Calculated properties

BiCoO₆Sr₂ (No. 2) by DFT (r2SCAN) -> ΔE_f -1.94 eV per atom
Ca₂MnO₆Os (No. 14) by r2SCAN+U -> ΔE_f -2.38 eV per atom
NiPdZr₂ (No. 38) by DFT (r2SCAN) -> ΔE_f -0.54 eV per atom
Mo₂S₂Ti₃ (No. 139) by DFT (r2SCAN) -> ΔE_f -0.83 eV per atom
Y2CBr (I41/amd) by DFT (r2SCAN) -> ΔE_f -0.85 eV per atom
CsFe₄IS₄ (No. 65) by DFT (r2SCAN) -> ΔE_f -0.78 eV per atom
Cs3SnF5 (I4cm) by DFT (r2SCAN) -> ΔE_f -2.75 eV per atom
AgAlS₆Si₂ (No. 122) by DFT-PBE -> ΔE_f -0.69 eV per atom
KAlSiS4 (P422) by DFT (r2SCAN) -> ΔE_f -1.25 eV per atom
Cs3BiSb6 (R3c) by r2SCAN+rVV10 -> ΔE_f -0.36 eV per atom
beta-Sn (I41/amd), no spin by DFT (r2SCAN) -> ΔE_f 0.13 eV per atom; vs expt.: Sn (grey, Fd-3m): formation enthalpy -2.09 kJ/mol (298 K, relative to white Sn)
Ag₂Cl₆Ni (No. 12) by DFT (r2SCAN) -> ΔE_f -0.64 eV per atom
strontium metavanadate (No. 31) by r2SCAN+rVV10 -> ΔE_f -2.75 eV per atom
O₆SbScSr₂ (No. 12) by hybrid DFT (HSE06) -> ΔE_f -2.78 eV per atom
Al₅MoN₄ (No. 156) by DFT (r2SCAN) -> ΔE_f -1.15 eV per atom
AgSnY (No. 189) by DFT-PBE -> ΔE_f -0.61 eV per atom
Li₂O₄SrTi (No. 121) by r2SCANh -> ΔE_f -2.94 eV per atom
rhodium oxyhydroxide (No. 12) by DFT (r2SCAN) -> ΔE_f -0.97 eV per atom
Ba₃Ni₂O₉Ta (No. 8) by r2SCAN+U -> ΔE_f -2.43 eV per atom
vanadium dioxide (No. 60) by DFT (r2SCAN) -> ΔE_f -2.65 eV per atom; vs expt.: V2O4 (lenoblite): formation enthalpy -1435 kJ/mol (298 K)
N₃PaSi (No. 167) by DFT (r2SCAN) -> ΔE_f -1.34 eV per atom
LaSe₅U (No. 59) by DFT (r2SCAN) -> ΔE_f -1.54 eV per atom
Hf4Ta2O13 (P-1) by DFT (r2SCAN) -> ΔE_f -3.53 eV per atom
Ag₂HgO₂ (No. 15) by r2SCAN+rVV10 -> ΔE_f -0.23 eV per atom